Crystal & Space group & Case & Theory & Mean S–neighbor distance (2 nearest neighbors) [angstrom] \\
\hline
Ga₄Se₄TeS & Pmm2 & 2/2 SL & r2SCAN meta-GGA & 2.248 \\